First-principles data

[AK13] Ga7Te10 (R32): calculated largest gap near EF = 1.542 eV, calculated energy gap between occupied and unoccupied states = 1.542 eV
[DFT (r2SCAN)] monoclinic Ge2 Pd1 Sr2 (C2/m), neutral V_Ge defect (9-fold site), 30 atoms per supercell: maximum change in position of a host atom = 0.347 Å
[hybrid DFT (HSE06)] orthorhombic Au1 Br2 Cu1 I4 Rb2 (Fmmm): mass density = 4.651 g/cc, mean NN distance = 2.820 Å, unit-cell edge length a = 11.14 Å, b lattice parameter = 11.61 Å, cell parameter along the c axis = 12.13 Å, mean nearest-neighbour distance of I = 2.558 Å
[DFT (LDA)] monoclinic Al5 Cu3 Ir2 (C2/m), Zn_Cu defect (10-fold site), 1 out of 12 (remark: doubtful: it includes the strain energy of another functional's geometry): substitutional energy = 0.24 eV